Computed values

* BaLa2Nb2O9 (space group I4/mmm): TASK optical transition energy (median) 9.095 eV
* Ir2Cu3Al3 (space group No. 156): r2SCAN volume per atom 14.3 A^3/atom
* LuTaO4 (lutetium orthotantalate) (space group No. 36): LAK hole effective mass mh* harmonically averaged over directions 1.867 m_0
* SrAu2Sn2 (space group No. 129): r2SCAN volume per atom 25.1 A^3/atom
* NbPtS2Se2 (space group No. 160), pressure: 3 GPa: r2SCAN+rVV10 volume per atom 19.1 A^3/atom
* LaAu7O12 (space group No. 204), same cell size and shape as LaCu7O12: AM05 D(E) averaged from about 0.4 eV below to about 0.4 eV above EF 0.236 states/eV per atom
* Rb3RhO4 (space group No. 139), under uniaxial strain of -3% in the [100] direction: v2-sregTM net spin moment 0.25 μ_B/atom
* BaIr2B2 (space group No. 139): HSE06 (remark: doubtful: it includes the strain energy of another functional's geometry) formation energy -0.61 eV/atom
* In2PbFeCl6 (space group No. 148), under uniaxial strain of -2.4% in the [11-20] direction: MS-B86bl D(E) averaged from about 0.2 eV below to about 0.2 eV above EF 0.519 states/eV per atom, spin polarisation of the electronic states near the Fermi level -100 %, maximum local spin moment 3.533 μ_B
* RuNiCoGa (space group No. 216): HSE06 volume per atom 12.5 A^3/atom
* Ba2IrPtIn4 (space group No. 38): BLYP (remark: doubtful: it includes the strain energy of another functional's geometry) formation energy -0.53 eV/atom
* Mg2AgAuO4 (space group No. 65): r2SCAN length of lattice vector a 5.613 Å, lattice parameter b 11.23 Å, unit cell dimension c 2.998 Å, density 7.335 g cm⁻³, ⟨dNN⟩ 2.039 Å